Simulation summary

According to LAK on r2SCAN+rVV10 geometries, Re-substituted 2H-WSe$_{2}$ (P63/mmc, 3.12% of W replaced, N_Re = 5.0×10²⁰ cm⁻³) (bulk vdW solid, neutral dopant array, undoped-host lattice parameters from r2SCAN+rVV10, site point group mm2, SOC off) (remark: not checked against measurements; another form is close in energy, and other methods may prefer it; other states lie between the host-like edges) has a calculated gap between occupied and unoccupied bands of the doped supercell at the sampled k-points of 0.377 eV.
At the TASK on r2SCAN geometries level, the Ia-3 phase of In$_{2}$O$_{3}$ with bismuth incorporated at 1.56% of its indium sites (4.8×10²⁰ dopants per cm³) (periodic neutral impurity centers of point group -3, first coordination shell of 6 O, pristine r2SCAN lattice vectors, non-SOC calculation) (remark: not checked against measurements; another form is close in energy, and other methods may prefer it; other states lie between the host-like edges) shows a calculated gap between occupied and unoccupied bands of the doped supercell at the sampled k-points of 1.744 eV.
According to HSE06 on r2SCAN geometries, Si (Fd-3m) doped with 1.56 at.% substitutional Se (7.7×10²⁰ cm⁻³) (non-SOC calculation, ordered array of neutral impurities, host at its undoped r2SCAN lattice constants) (remark: not checked against measurements; its carriers are neither clearly free nor bound) has a calculated gap between occupied and unoccupied bands of the doped supercell at the sampled k-points of 0.024 eV.
At the r2SCAN on r2SCAN+rVV10 geometries level, Cl-substituted 2H-MoS$_{2}$ (P63/mmc, 1% of S replaced, N_Cl = 3.7×10²⁰ cm⁻³) (bulk, supercell with neutral dopants, fixed undoped r2SCAN+rVV10 lattice, Wyckoff site symmetry m, spin-orbit coupling omitted) (remark: not checked against measurements; another form is close in energy, and other methods may prefer it; other states lie between the host-like edges) shows a calculated gap between occupied and unoccupied bands of the doped supercell at the sampled k-points of 0.337 eV.